First-principles data

Compound & Space group & Case & Theory & Remark & Result \\
\hline
HfGeZr2S8 & P-42m & - & HSE06@PBE & - & computed widest gap near the Fermi level 1.807 eV; computed gap between filled and empty levels 1.807 eV \\
TiP & P63/mmc & (11-20) surface, 5.2 Å film & DFT-PBEsol & - & mean distance to the nearest neighbour 2.353 Å; distance between the film's outermost nuclei 3.866 Å; shortest distance between two atoms 2.304 Å \\
L12 Ni3Fe & Pm-3m & (111) surface, 6.0 Å film & DFT-PBEsol & - & density of states within about 0.2 eV of the Fermi level 1.000 states/eV per atom; largest spin moment on one atom 2.911 μB \\
GeSi2(11-20) & P3m1 & 3.9 Å slab, dangling bonds saturated with H & DFT-PBEsol & - & electron affinity 2.95 eV \\
CsRbSnI6 & F-43m & Ga substituting for Sn, 1 in 4 & DFT-PBEsol & - & lattice constant a 11.43 Å; mean distance from the doped site to its 6 nearest neighbours 2.775 Å; change in volume per atom -1.863 % \\
MoSeTe & P6_3mc & - & PBE+D3(BJ) & - & hole mass (harmonic mean over directions) 1.081 m_e; shear modulus (Hill average) 41.74 GPa; Young's modulus (Hill average) 99.40 GPa; elastic constant C11 159.7 GPa; elastic constant C12 34.50 GPa \\
willemite-II Si3N4 & - & Al_Si, dopant: Al, 16.7% & DFT-PBE & doubtful & net spin moment of the cell 0.013 μB; largest spin moment on one atom 0.001 μB \\
AlIn4As2Sb3(11-20) & R3m & film 4.5 angstroms in thickness & DFT-PBEsol & - & electron affinity 3.80 eV \\